Simulation summary

Compound, Space group, System, Functional, Remark, Result
B₆As₅Sb, Cm, +2% (001) biaxial strain, CHGNet 0.3.0 (machine-learned potential), -, strain energy E_s 4.709 meV per atom; average in-plane stress (tensile positive) 2.448 GPa
Pt₇Mn, Cmmm, +0.75% (001) biaxial strain, SevenNet-l3i5 (machine-learned potential), -, strain energy E_s 1.084 meV per atom; average in-plane stress (tensile positive) 1.496 GPa
PbIn₄Ge₃Te₄, Pm, +1.5% (001) biaxial strain, r²SCAN+rVV10, -, strain energy E_s 3.277 meV per atom; average in-plane stress (tensile positive) 1.069 GPa
ordered Si₀.₅Sn₀.₅, P3̄m1, "ε_[112̄0] = +2%, uniaxial", SG4, -, "strain energy E_s 3.102 meV per atom; σ (uniaxial, tension positive) 1.791 GPa"
HfSn2S2Se4, Cm, +2.4% uniaxial strain along [010], PET-OMat-S+D3(BJ) (machine-learned potential), -, "strain energy E_s 4.170 meV per atom; σ (uniaxial, tension positive) 2.219 GPa"
ZnPbMg₂Te₄, Pm, "ε = +1.5% along [100], all other strain components zero", PET-MAD-S 1.6 (machine-learned potential), -, "strain energy E_s 0.952 meV per atom; σ (uniaxial, tension positive) 0.596 GPa"
chalcopyrite-type SnZnSb₂, -, "ε_[100] = +1.5%, uniaxial", DFT-LDA, -, "strain energy E_s 0.969 meV per atom; σ (uniaxial, tension positive) 0.709 GPa"
bcc W, -, "ε = -2.25% along [111], all other strain components zero", SCAN+rVV10, doubtful, strain energy E_s 15.34 meV per atom
AgK₅O₂Se, P4/mmm, "ε_[001] = +1%, uniaxial", r2SCAN meta-GGA, -, "strain energy E_s 0.487 meV per atom; σ (uniaxial, tension positive) 0.527 GPa"
C₁₂H₁₀Cl₂HgN₂O₄, P1̄, -1.5% (001) biaxial strain, rVV10, -, strain energy E_s 0.443 meV per atom; average in-plane stress (tensile positive) -0.410 GPa
Zn₂MgO₃, P3̄m1, +0.8% (0001) biaxial strain, rigid-ion Morse (force field), -, strain energy E_s 1.360 meV per atom; average in-plane stress (tensile positive) 2.922 GPa
GaInS₃, P6₁, +2% (0001) biaxial strain, DFT (PBEsol), -, strain energy E_s 2.581 meV per atom; average in-plane stress (tensile positive) 0.993 GPa
Pb₂TiLiO₆, R3, "ε_[11̄00] = +3%, uniaxial", SevenNet-0 (machine-learned potential), -, "strain energy E_s 4.293 meV per atom; σ (uniaxial, tension positive) 3.500 GPa"
ordered Ga₂.₅Al₀.₅NAs₂, Cm, "ε_[001] = -1.5%, uniaxial", PET-OMAD-S (machine-learned potential), -, "strain energy E_s 1.889 meV per atom; σ (uniaxial, tension positive) -2.269 GPa"
CdAg₄La₅, P4/mmm, -1% (001) biaxial strain, DFT (PBEsol), doubtful, strain energy E_s 0.638 meV per atom
Ag₂Te₂O₇, Imma, +1.5% (001) biaxial strain, MACE-MPA-0 (machine-learned potential), -, strain energy E_s 3.447 meV per atom; average in-plane stress (tensile positive) 2.718 GPa